Crystal	Theory	ΔE vs. initial structure [eV]
Si: silicon with 1 F and 1 Sn added, and 3 Si removed, in charge state −1, structure 2808a6	DFT (r2SCAN)	-1.18